Experimentally, unstrained ZnS (6H, P63mc) has a = 3.82, c = 18.71 Å and a density of 4.099 g/cm³. 6H-ZnS (P63mc) (-4.5% biaxial strain in the (0001) plane) was studied in PBE, where its unit cell dimension a equals 3.672 Å, its c lattice constant equals 19.40 Å, its ρ equals 4.284 g/cm3, its average nearest-neighbor distance equals 2.304 Å, its shortest bond length from Zn to its first coordination sphere equals 2.303 Å and its maximum first-shell bond length around zinc equals 2.335 Å.
W2MoO9 (Cmmm) was studied in HSE06@PBE, where its computed lowest direct band-gap energy E_dir equals 2.600 eV.
Ga3AlP4 (Cm) (+1.5% biaxial strain in the (001) plane) was studied in PBE, where its computed E_gap equals 1.26 eV.
CsLuC2O6 (C2/c) (+2% [100] uniaxial strain, lateral dimensions fixed) was studied in r²SCAN, where its strain energy per atom equals 1.255 meV/atom and its stress along the uniaxial loading direction (positive for tension) equals 1.853 GPa.
Within WC, LuGa3 (Pm-3m) (+1.5% uniaxial strain parallel to [111]) is found to have a DOS near EF (about ±0.2 eV) of 0.379 states/eV per atom and an average vF of 7.950 10⁵ m/s.
Within PBEsol, MoNiP2 (P-3m1) (on the lattice of CrNiP2) is found to have a DOS near EF (about ±0.2 eV) of 0.252 states/eV per atom.
Within PET-OMAD-S (machine-learned potential), Sb3As (R-3m) (-1.5% biaxial strain in the (0001) plane) is found to have a wavenumber of the lowest-lying optical phonon at the Brillouin zone centre (negative if imaginary) of 43.52 cm⁻¹.
AlB3P4 (P-43m) (+1.5% uniaxial strain along [111]) was studied in B3PW91, where its computed lowest direct band-gap energy E_dir equals 2.164 eV.